At the rev-vdW-DF2 level, an ordered monolayer of the thiol C11H24OS (R-SH → RS* + ½ H2, R = 11-hydroxyundecyl) on bare Mo(110) (3.58 molecules per nm², 1 per cell) (remark: this kind of calculation missed its lab check) shows a monolayer thickness (top atom of the uncoated surface to top atom of the molecules, excluding H) of 11.7 Å.

At the rev-vdW-DF2 level, an ordered monolayer of the phosphonic acid C8H19O3P (R-PO(OH)2 → RPO3H* + H*, R = octyl, H* on a surface anion) on clean monoclinic HfO2(001) (surface density 2.53 molecules per nm², 2 in each cell) (remark: this kind of calculation missed its lab check; protons moved, so the layer isn't quite the equation's product; includes a rearrangement of the surface) shows a monolayer thickness (top atom of the uncoated surface to top atom of the molecules, excluding H) of 6.7 Å.

According to rev-vdW-DF2, an ordered monolayer of the amine C8H19N (R-NH2 → RNH2*, R = octyl) on bare Cu(111) (3.64 molecules per nm², 1 per cell) (remark: this kind of calculation missed its lab check) has a monolayer thickness (top atom of the uncoated surface to top atom of the molecules, excluding H) of 8.3 Å.

At the rev-vdW-DF2 level, an ordered monolayer of the thiol C2H6S (R-SH → RS* + H*, R = ethyl, H* on a surface anion) on bare α-Al2O3(0001) (2.56 molecules per nm², 1 per cell) (remark: this kind of calculation missed its lab check) shows a monolayer thickness (top atom of the uncoated surface to top atom of the molecules, excluding H) of 3.2 Å.